Computed values

Formula & Case & Method & Remark & Intensity-weighted centroid of the harmonic frequencies [1/cm] \\
\hline
SiO$_2$(101) (α-cristobalite, 4.9 single silanols/nm²) & band of the rock of CH3 bonded to Si (mixed with the antisymmetric Si-C stretch of CH3 bonded to Si; the 2nd highest in wavenumber of 3 such; 2 modes per cell) at the reacting site before the step O-SiMe3* + MgCp2 → O-Mg(C5H5)* + Si(C5H5)Me3 (earlier: SiMe3(NMe2) binds at O-H and loses NMe2 as HNMe2), cell area 1.6 nm² & rev-vdW-DF2 & such values missed their lab check in r2SCAN+rVV10 & 748 \\